Computed values

At the TPSS level, Ru15Au (Fmm2) shows a density of states within about 0.4 eV of the Fermi level of 0.897 states/eV per atom.
At the PBEsol level, a neutral Ag vacancy (VAg) in Li3Ag (Fm-3m, cubic) (32-atom simulation cell) shows a density of states within about 0.4 eV of the Fermi level of 0.370 states/eV per atom.